DFT results

Ta diffusion along the Σ9 (221)[1-10] STGB in fcc Cu was studied in RPBE (remark: the same calculation in r2SCAN missed its lab check; may depend on the cell's width), where its Ta interstitial(cy) migration barrier along [1-10] equals 0.62 eV and its Ta interstitial(cy) migration barrier along [11-4] equals 0.91 eV.